Simulation summary

formula; theory; remark; dTS(P-H), breaking bond [Å]; imaginary frequency of the transition state (magnitude, rigid slab) [cm⁻¹]; net Bader charge on the adsorbate in the activated complex [e]; zero-point energy contribution to the forward activation barrier [eV]
PH₃* → PH₂* + H* on Rh(100); rev-vdW-DF2; the saddle is mainly another motion than the bond's breaking; 1.43; 38; 0.23; -0.02